Computed values

PBE gives the ordered Hf0.25Zr0.75(11-20) surface (P-6m2, no. 187) (d_slab = 7.9 Å) a work function Φ of 3.18 eV.
LDA predicts that the SnSi2CGe2(100) surface (Imm2, no. 44) (d_slab = 7.5 Å) has a work function Φ of 5.00 eV.
PBEsol gives the RuNbO4(100) surface (Cmmm, no. 65) (d_slab = 9.7 Å) a work function Φ of 4.76 eV.
PBEsol predicts that a film with its surfaces parallel to the (010) planes of WMo2 (≈9-Å-thick layer, film plane {110} in the underlying cubic frame, outermost Mo exchanged for Re) has a work function Φ of 4.98 eV.